Simulation summary

Li and Hf co-doped wurtzite AlN (8.33% and 16.7% of cation sites, respectively), fully relaxed, one Al36Hf8Li4N48 SQS, lowest unconstrained polarization switching pathway found for 48 f.u. by r²SCAN+rVV10 (remark: not checked against measurements) -> switching barrier 67.4 meV per formula unit
ZnS in the B4 (wurtzite) structure, stress-free, lowest unconstrained path found for polarization reversal in 48 formula units by HSE06 on r²SCAN+rVV10 geometries (remark: not checked against measurements) -> switching barrier 73.7 meV per formula unit
wurtzite Al0.67Sc0.33N containing 16.7 at.% yttrium relative to total cations, (0001) film, equibiaxial strain -1%, one SQS realization (Al24Sc16Y8N48), lowest unconstrained path found for polarization switching in 48 f.u. by r²SCAN+rVV10 (remark: not checked against measurements) -> switching barrier 51.1 meV per formula unit
wurtzite ZnS containing 16.7 at.% magnesium relative to total cations, 0 GPa, one Zn40Mg8S48 quasirandom supercell, spatially uniform +P to −P switching through P6_3/mmc by r2SCAN (remark: not checked against measurements) -> switching barrier 302.2 meV per formula unit, energy of the reversed state relative to the start, with the dopants left in place 0.0 meV per formula unit
polar Pca2₁ phase of Hf0.5Zr0.5O2 with 3.12 cat.% Zn and compensating vacancies on 1.56% of O sites, Zr16Hf15ZnO63 SQS (one configuration), (111) film strained biaxially by 0%, collective polarization reversal, anions crossing the cation planes, Pbcm-mediated by HSE06 on r²SCAN+rVV10 geometries (remark: not checked against measurements) -> switching barrier 171.4 meV per formula unit
polar orthorhombic (Pca21) HfO2 with In on 6.25% of the cation sites and compensating vacancies on 1.56% of the O sites, (001) film at 0% biaxial strain, one quasi-random Hf30In2O63 cell, lowest unconstrained path found for polarization reversal in 32 formula units by r²SCAN+rVV10 (remark: not checked against measurements; the path passes a structure below both polar states) -> switching barrier 39.8 meV per formula unit
wurtzite GaN with Sr on 4.17% of the cation sites and Zr on 4.17% of the cation sites, stress-free, one quasi-random Ga44Sr2Zr2N48 cell, lowest unconstrained path found for polarization reversal in 48 formula units by LDA (remark: not checked against measurements) -> switching barrier 103.5 meV per formula unit
polar Pca2₁ phase of HfO2 with 6.25 cat.% Lu and compensating vacancies on 1.56% of O sites, (111) thin film, in-plane biaxial strain 0%, one Hf30Lu2O63 quasirandom supercell, homogeneous ferroelectric switching along the polar/spacer layer-exchange path by PBEsol (remark: not checked against measurements) -> switching barrier 63.0 meV per formula unit, energy of the reversed state relative to the start, with the dopants left in place 14.0 meV per formula unit, spontaneous polarization (half the charge switched along c) 50.0 μC/cm²
Be and Sn co-doped wurtzite GaN (25% and 25% of cation sites, respectively), 0 GPa, one Ga24Be12Sn12N48 quasirandom supercell, spatially uniform +P to −P switching through P6_3/mmc by LDA (remark: not checked against measurements) -> switching barrier 356.6 meV per formula unit, energy of the reversed state relative to the start, with the dopants left in place 12.2 meV per formula unit, spontaneous polarization (half the charge switched along c) 135.2 μC/cm²
vacancy-compensated 12.5 cation% La-doped HfO2 in the polar Pca21 structure (3.12% of O sites vacant, layer-by-layer dopant filling of adjoining cation planes stacked along a), stress-free Hf28La4O62 supercell, uniform polarization switching with interchange of the polar and nonpolar layers by LDA (remark: not checked against measurements) -> switching barrier 78.8 meV per formula unit, energy of the reversed state relative to the start, with the dopants left in place 52.5 meV per formula unit, spontaneous polarization (half the charge switched along c) 45.0 μC/cm²
wurtzite-type ZnO containing 8.33 at.% substitutional sulfur on an anion basis, stress-free Zn48O44S4 supercell, coherent polarization reversal via the layered hexagonal structure by HSE06 on r²SCAN+rVV10 geometries (remark: not checked against measurements) -> switching barrier 171.1 meV per formula unit
polar Pca2₁ phase of HfO2 with 6.25 cat.% Ca and compensating vacancies on 3.12% of O sites, Hf30Ca2O62 SQS (one configuration), (001) film strained biaxially by +2%, collective polarization reversal, anions crossing the cation planes, Pbcm-mediated by PBEsol (remark: not checked against measurements) -> switching barrier 155.3 meV per formula unit, energy of the reversed state relative to the start, with the dopants left in place 0.0 meV per formula unit, spontaneous polarization (half the charge switched along c) 66.6 μC/cm²
polar Pca2₁ phase of Hf0.5Zr0.5O2 with 6.25 cat.% Y and 3.12 cat.% W, fully relaxed, one Zr15Hf14Y2WO64 SQS, lowest unconstrained polarization switching pathway found for 32 f.u. by r²SCAN+rVV10 (remark: not checked against measurements; the saddle is unconfirmed) -> switching barrier 35.5 meV per formula unit